Calculated properties

Ba<sub>3</sub>CaLa<sub>2</sub>Cu<sub>6</sub>O<sub>13</sub> (Cm, monoclinic) by r2SCAN => average volume per atom 14.2 Å³ per atom
GaMo<sub>4</sub>Se<sub>8</sub> (Imm2, orthorhombic) by r2SCAN => closest Ga–Se contact distance 2.42 Å, closest Mo–Se contact distance 2.45 Å
Ni<sub>3</sub>Rh<sub>2</sub>Ir<sub>2</sub> (C2/m, monoclinic) by r2SCAN => elastic shear modulus 130 GPa, E 336 GPa, Poisson's ratio ν 0.29, ρ 14.4 g/cm³, bulk modulus 266 GPa, Ranganathan–Ostoja-Starzewski anisotropy index 0.56
Ti3Ru4Al (Pmmm) by r2SCAN => average volume per atom 14.1 Å³ per atom
Cs<sub>2</sub>NiFeS<sub>4</sub> (Fddd, orthorhombic) by r2SCAN+rVV10 => enthalpy of formation -0.95 eV per atom
La2Ni3IrP4 (P-4m2), 193Ir Mössbauer spectrum by r2SCAN => δ(Ir) relative to metallic Ir -0.52 mm/s
Ti<sub>5</sub>VMn<sub>6</sub> (Immm, orthorhombic) by r2SCAN => n(Ti 3d) per atom summed over filled states 3.0, occupied Ti 3d band center relative to the Fermi level -1.79 eV, n(V 3d) per atom summed over filled states 3.9, occupied V 3d band center relative to the Fermi level -1.96 eV, n(Mn 3d) per atom summed over filled states 5.9, occupied Mn 3d band center relative to the Fermi level -2.02 eV
Co2IrSb6 (P-31m) by r2SCAN => resistivity–mean free path product along the worst axis 23.7 ×10⁻¹⁶ Ω m²